First-principles data

compound & case & functional & remark & adsorption-induced change in vacuum level, ΔE_vac [eV] \\
\hline
MoO2Cl2 adsorbed on Si(111), with one OH on each top Si atom & coverage 0.87 per nm², intact & r2SCAN+rVV10 & the gap nearly closes, so it's sensitive to the cell and method; an idealized termination; at best metastable, as a reacted form is lower in r2SCAN+rVV10 & 0.61 \\